First-principles data

ordered Mg₂Ge₀.₅Si₀.₅O₄ in P3m1 by MACE-MPA-0 (machine-learned potential) → shear modulus (Hill average) 57.24 GPa, Young's modulus (Hill average) 145.8 GPa, elastic constant C11 153.4 GPa, elastic constant C12 73.48 GPa, elastic constant C13 58.09 GPa, elastic constant C33 312.0 GPa
In₃Se₂S in Cm, (100) biaxial strain, ε = +1% by PBE0@PBE → computed smallest direct gap 1.548 eV
BiSb₂Te₃ in P3m1 by DFT-HSE06 (remark: doubtful: the gap is so narrow that the bands may be crossed or inverted) → computed smallest direct gap 0.147 eV
HfTi2SiO8 in P2/m by SevenNet-l3i5 (machine-learned potential) → lowest optical phonon at the zone centre (negative if imaginary) 76.11 cm⁻¹
emplectite CuBiS₂ by HSE06+D3(BJ) → computed smallest direct gap 1.412 eV [experimental value: band gap = 1.65 eV (approximate value)]
Y₂InN₃ (yttrium indium nitride) in Immm by DFT-PBE → bulk modulus 155 GPa
CdTiPAs in R3m by DFT (LDA) → volume 23.5 Å³ per atom
ordered Zn₀.₂₅Cd₀.₂₅Hg₀.₅S₀.₅Te₀.₅ in P3m1, (0001) biaxial strain, ε = +2% by Stillinger-Weber (force field) → volume 28.5 Å³ per atom
ordered SnS₀.₅Se₀.₅, 2D slab by DFT-PBEsol → electron affinity 3.42 eV
La₂Au₃Sb (lanthanum gold antimonide) in Pmm2 by DFT-PBE → density of states within about 0.2 eV of the Fermi level 0.535 states/eV per atom
B₂AsSb in R3m, +2% strain along [0001], no Poisson relaxation by HSEsol → computed band gap 1.17 eV
ScYAl2O6 in I-42m, at 5 GPa by CHGNet 0.3.0 (machine-learned potential) → volume 9.7 Å³ per atom
ordered Sn₀.₅Si₀.₁₂₅Ge₀.₃₇₅ in Cm, (001) biaxial strain, ε = -3% by PET-OMAD-S (machine-learned potential) → volume 27.1 Å³ per atom
Sc₄InYN₆ (scandium indium yttrium nitride) in Cm by PET-OMAD-S (machine-learned potential) → shear modulus (Hill average) 126.8 GPa, Young's modulus (Hill average) 310.2 GPa, Poisson's ratio (Hill average) 0.223, longitudinal speed of sound in a polycrystal 8.086 km/s, transverse speed of sound in a polycrystal 4.830 km/s, elastic Debye temperature 697.0 K
ordered Ta₀.₈Nb₀.₂C in R3̄m by PET-MAD-S 1.6 (machine-learned potential) (remark: without LO-TO splitting) → top optical phonon 610 cm⁻¹
IrMnO4 in Cmmm by rSCAN (remark: not the ground state; doubtful) → net moment 0.35 μB per atom
Cd₂AsI in R3m by PBE+D3(BJ) → energy of formation -0.28 eV per atom
intermetallic Fe₃Co₂Ni in Cmmm, [100] axis strained uniaxially by +3% by EAM (force field) (remark: doubtful: it relaxed to a cell whose proportions differ from the given one's by over 8%) → volume 11.5 Å³ per atom
SiHfSe₄ in Cmmm by revTPSS → density of states within about 0.2 eV of the Fermi level 0.160 states/eV per atom
BiSbTe₂ in P3m1, (0001) biaxial strain, ε = +1.2% by PBE+D3(BJ) → computed band gap 0.00 eV
HgGeCl₆, 2D slab by PBE+SOC → electron affinity 4.68 eV
HfSi₄C₅ in I4̄ by DFT-PBEsol → bulk modulus 203 GPa
La₂FeAlO₆ (lanthanum iron aluminum oxide) in P4/mmm by LAK → net moment 0.24 μB per atom
In2GaSb3 in Imm2, +3.6% uniaxial strain along [100] by vdW-DF-cx → volume 34.0 Å³ per atom
BAlP₂ in P3m1 by GW (G0W0@PBE) → computed band gap 1.20 eV
ScInAlN3 in Imm2 by SevenNet-l3i5 (machine-learned potential) (remark: without LO-TO splitting) → top optical phonon 587 cm⁻¹
CuGa₅Se₈ (copper gallium selenide) in F4̄3m by DFT-PBEsol → volume 21.3 Å³ per atom
Ba₄FeVO₈ (barium iron vanadium oxide) in Cmmm by DFT-r2SCAN → net moment 0.00 μB per atom
InGa₂N₃ (indium gallium nitride) in Cm, (001) biaxial strain, ε = +1.5% by DFT-PBEsol → mean electron mass 0.09 electron masses
ordered Ga₀.₅Al₁.₅O₃ in R3, +4.5% shear, axes [11̄00] and [112̄0] by PBE+D3 (remark: doubtful: it includes the strain energy of another functional's geometry) → energy relative to the unstrained cell 7.723 meV/atom
In3B4N7 in Cm, at 2 GPa by r2SCAN+rVV10 → computed band gap 2.22 eV
ZrMo₂O₈ (zirconium molybdenum oxide), 2D slab, in-plane εxx = εyy = +1% by PBE+D2 → ionization potential 8.76 eV